First-principles data

| compound | symmetry | system | functional | remark | formation energy [eV] |
|---|---|---|---|---|---|
| LuSi2TaO8 | I-4m2 | neutral O vacancy (site 2 of 2), 36-atom cell, from the pure elements | HSE06 | - | 5.51 |
| trigonal ScCu₈Sn₃ | #156 | neutral Cu antisite on the Sn site (Cu_Sn) (next to 12 Cu, 1 Sc and 3 Sn), 36-atom simulation cell, with respect to the elemental phases | HSE06 | doubtful: it includes the strain energy of another functional's geometry | -0.50 |
| tetragonal RhPt₆Au | #123 | neutral Pt antisite on the Au site (Pt_Au), 32-atom simulation cell, with respect to the elemental phases | r2SCAN-L | doubtful: it includes the strain energy of another functional's geometry | -0.27 |
| hexagonal La₆RhZn₂ | #189 | neutral Zn vacancy defect (Vac_Zn), 27-atom simulation cell, with respect to the elemental phases | PBEsol | - | 1.05 |